DFT results

PET-OMat-S+D3(BJ) (machine-learned potential) predicts that Al1 S2 Sb3 Se2 Te2 (Cm) has a formation energy of -0.36 eV/atom.